Within GGA-PBEsol, phosphorus at the selenium position (PSe) in Th2N2Se (space group I4/mmm, no. 139) (1 out of 5) is found to have a lattice constant a of 3.970 Å, a lattice constant c of 12.44 Å, a mean distance from the doped site to its 22 nearest neighbours of 3.694 Å and a change in volume per atom of -1.003 %.
Within optB88-vdW, the (001) surface of Pd (space group Fm-3m) (11.6 Å film) is found to have a density of states within about 0.2 eV of the Fermi level of 2.072 states/eV per atom.
HfTiN2 (space group P-6m2, no. 187) was studied in DFT-LDA (remark: without LO-TO splitting), where its highest zone-center phonon frequency equals 709 cm-1.
Within GGA-PBEsol, AuPt (space group P4/mmm, no. 123) is found to have a volume of 16 Å³/atom.
the TiVC2(10-10) surface (space group R-3m, no. 166) (4.3 Å thin film) was studied in GGA-PBE, where its surface energy equals 3.8 J/m2.
Within GGA-PBE, zinc at the gallium position (ZnGa) (site 2 of 2) in YGa2N3 (space group P3m1, no. 156) (1 out of 8) is found to have a substitution energy of 2.2 eV.
Within rSCAN, a 2D slab of epsilon-indium(II) selenide (space group P-6m2, no. 187) (2-layer-thick film) is found to have a mean electron effective mass of 0.17 m_e.
Within DFT-LDA, L12 PtNi3 (remark: doubtful: it includes the strain energy of another functional's geometry) is found to have a formation energy of 0.0 eV/atom.
Within GGA-PBE, a neutral aluminum-on-indium antisite (AlIn) (site 1 of 3) in In4Ga3AlN8 (space group P-4, no. 81) (32-atom supercell, elemental reference states) is found to have a formation energy of -2.8 eV.
Within r²SCAN, V substituting for Ti in Ba4Ti2PtO10 (space group Cmce) (1 in 4) (remark: doubtful: it includes the strain energy of another functional's geometry) is found to have a substitution energy of 2.1 eV.
Within DFT-LDA, In4Sb2AsP (space group P-42m, no. 111) is found to have a bulk modulus of 54 GPa.
the aluminium oxide(11-20) surface (space group R-3, no. 148) (7.2 Å thin film) was studied in GGA-PBEsol, where its electron affinity equals 3.7 eV. When Al2O3 (phase not stated) is measured, the electron affinity is 1.92 eV.